RPBE predicts that a (010)-oriented surface of OsPtO4 [No. 65] (6.4 Å thick film) has a specific surface energy of 0.50 J/m^2.

GGA-PBEsol predicts that the (110) surface of Mn2CoNi [P4/mmm] (4.0 Å film) has a N(E) within ~0.2 eV of E_F of 1.222 states/eV per atom, a near-E_F spin polarization of 35.33 % and a maximum local spin moment of 3.305 μB.

GGA-PBE predicts that a neutral missing nitrogen atom in TiN [No. 139] (+3.6% biaxial strain in the (001) plane, 32-atom supercell) has an average outward breathing displacement of the defect's nearest neighbours of 0.122 Å and a maximum atomic displacement in the host lattice of 0.143 Å.

GGA-PBE predicts that a (101)-oriented surface of collapsed tetragonal CaFe2As2 (3.7 Å thick film) (remark: doubtful) has an ionisation energy of 4.70 eV.